Simulation summary

RPBE at r2SCAN's lattice predicts that C on Si's site next to Hf on Si's site in α-quartz SiO2 in P3221 (charge 0, C1 symmetry, local vibrational mode: the highest of 5, in a phonon gap) (remark: its lab check passed, but had no case like this; the structure may be metastable in r2SCAN) has a harmonic wavenumber of 998 cm-1.
LAK on r2SCAN geometries gives an O atom (bonded to 2 In and 1 Zn; 3.93 Å from the defect) at interstitial H (charge -1; as H on metal; nearest metals In at 1.9 Å, In at 2.1 Å, Ga at 3.1 Å, Zn at 3.3 Å and Zn at 3.5 Å) in low-density a-InGaZnO<sub>4</sub> (ρ = 5.24 g/cm³) (remark: such values missed their lab check; a learned potential made the glass; usually not the lowest form at this charge) a quadrupole coupling C_Q of ¹⁷O of 5.91 MHz.
rev-vdW-DF2 gives the reaction CH2NH* → CHNH* + H* on Ru(10-15) (remark: this method missed its lab check) an activation barrier from the adsorbed reactant of 0.36 eV and an energy of the transition state relative to the gas-phase reactant of -1.99 eV.
HSE06 hybrid DFT predicts that interstitial Cu in monoclinic HfO2 in P21/c (charge +2, spin 1/2, about Ci symmetry) has a net spin on all the Cu atoms of 0.64 electrons, a net spin on all the Hf atoms of -0.01 electrons and a net spin on all the O atoms of 0.37 electrons.